Task: estimate the HSE06 result for trigonal Rb2LiRhH6 in P-3m1.
Answer: cell volume per atom 15.3 A^3/atom

Q: What does AM05 give for Co substituting for Fe in FeB in Cmcm (1 in 12)?
A: The density of states within about 0.4 eV of the Fermi energy is 0.790 states/eV per atom and the near-EF spin polarization is -47.65 %.